crystal, symmetry, case, theory, formation energy [eV]
BaH4O2Br2, "C2/c, #15", "neutral H vacancy (site 1 of 2), 36-atom cell, from the pure elements", PBEsol, 2.8